DFT results

* CeNi2Si2 in #139: r2SCAN C11 237 GPa, C12 68.9 GPa, C13 100 GPa, C33 227 GPa, C44 78.8 GPa, C66 62.0 GPa
* YSc3Zn4 in #123: r2SCAN C11 152 GPa, C12 19.2 GPa, C13 58.9 GPa, C33 116 GPa, C44 64.0 GPa, C66 26.3 GPa
* CaPtAuAl2 in #129: r2SCAN C11 128 GPa, C12 71.2 GPa, C13 99.0 GPa, C33 133 GPa, C44 28.2 GPa, C66 18.9 GPa
* zirconium thallium carbide (Zr2TlC) in #194: r2SCAN C11 263 GPa, C12 68.5 GPa, C13 61.0 GPa, C33 226 GPa, C44 66.9 GPa